DFT results

At the r²SCAN+rVV10 level, a freestanding HfO2 membrane with (001) faces and 12 cation layers, derived from the polar oIII polymorph (Pca2_1) (c as polar axis, positive polar surface functionalized with OH⁻ and negative one with H⁺, areal density 1 per 26 Å² each) (remark: not checked against measurements) shows a mean bond length of O bound to 2 cations (at the polarization's positive face) of 1.99 Å, a mean Bader charge of O bound to 2 cations (at the polarization's positive face) of -1.28 e, a mean bond length of O bound to 4 cations (at the polarization's positive face) of 2.20 Å, a mean Bader charge of O bound to 4 cations (at the polarization's positive face) of -1.36 e, a mean bond length of OH bound to 2 cations (at the polarization's positive face) of 2.23 Å and a mean Bader charge of OH bound to 2 cations (at the polarization's positive face) of -0.70 e.
At the r²SCAN+rVV10 level, a nonpolar o-phase (Pbcn) Hf0.5Zr0.5O2 (010) film with 5 layers of metal ions and vacuum on both sides (indexing cell: 4.9 × 5.7 × 5.2 Å, cation order: alternating Hf/Zr planes, adsorbates: none) (remark: not checked against measurements) shows a mean bond length of O bound to 2 cations (at the face with the lower vacuum level) of 2.02 Å, a mean Bader charge of O bound to 2 cations (at the face with the lower vacuum level) of -1.28 e, a mean bond length of O bound to 3 cations (at the face with the lower vacuum level) of 2.08 Å and a mean Bader charge of O bound to 3 cations (at the face with the lower vacuum level) of -1.32 e.
According to r²SCAN+rVV10, an unsupported (210) nanosheet comprising 3 cationic layers of antipolar Pbca-ZrO2 (10.1 x 5.3 x 5.1 Å reference cell for hkl, uncovered surfaces) (remark: not checked against measurements; it may have no barrier to the lower form; only metastable) has a mean bond length of O bound to 2 cations (at the face with the higher vacuum level) of 2.02 Å, a mean Bader charge of O bound to 2 cations (at the face with the higher vacuum level) of -1.27 e, a mean bond length of O bound to 3 cations (at the face with the higher vacuum level) of 2.18 Å and a mean Bader charge of O bound to 3 cations (at the face with the higher vacuum level) of -1.33 e.